Calculated properties

At the LDA level, Hg5SeTe4 (space group I-4) shows a calculated E_gap of 0.0 eV.
According to HSE12, ε-Ni3N has a calculated E_gap of 0.0 eV.
According to LDA, InGa2Al2Sb5 (space group Imm2) has a CBM effective mass of 0.04 m_e.
At the LDA level, Ta2WGe6 (space group C222) shows an E_form of -0.2 eV atom⁻¹.
According to HISS, ZrGe2S5Te (space group Cm) has a calculated E_gap of 1.4 eV.
At the HSE level, TiAgAl2 (space group P-6m2) shows a density of states within about 0.2 eV of the Fermi energy of 0.367 states/eV per atom and a mean Fermi velocity ⟨v_F⟩ of 4.762 10⁵ m/s.
At the PET-MAD-S 1.6 (machine-learned potential) level, CaPtAl (space group P4/nmm) shows a bulk modulus K of 68 GPa.
At the GGA-PBEsol level, MgY2Zn (space group Fm-3m) shows an E_form of -0.2 eV atom⁻¹.
At the TASK level, CuGeP2 (space group I-42d) ((001)-plane biaxial strain: +2%) shows a calculated E_gap of 0.0 eV.
At the PET-OMat-S (machine-learned potential) level, Al4PAs3 (space group Pmm2) shows a Debye temperature from elastic constants of 410.9 K.
At the LDA level, NbW (space group Cmmm) (at a pressure of 2.5 GPa) shows a density of states within about 0.2 eV of the Fermi energy of 0.611 states/eV per atom and a mean Fermi velocity ⟨v_F⟩ of 7.677 10⁵ m/s.
At the r²SCAN level, La2CrNiO6 (space group R-3) shows a highest spin magnetic moment among all atomic sites of 1.977 μ_B.
As measured, unstrained AuSn (NiAs type, P63/mmc) has a = 4.32, c = 5.52 Å and a density of 11.6 g/cm³. At the r²SCAN level, δ-AuSn (+3% [1-100] uniaxial strain) shows a c of 5.572 Å, a volumetric mass density of 11.34 g/cc, an average distance from each atom to its closest neighbor of 2.835 Å, a maximum first-shell Au–neighbour separation r_max of 2.894 Å and a mean transverse strain ε_trans of -1.125 %.
According to SCAN+rVV10, Al2B3P4Sb (space group R3m) has a calculated minimum direct band gap of 1.273 eV.
At the GGA-PBEsol level, LiPF6 (space group Fm-3m) shows a calculated minimum direct band gap of 7.667 eV.
At the GGA-PBEsol level, TiVGe (space group I4/mmm) (-0.5% [100] uniaxial strain) (remark: without LO-TO splitting) shows a highest-frequency Γ mode without LO–TO splitting of 327 cm^-1.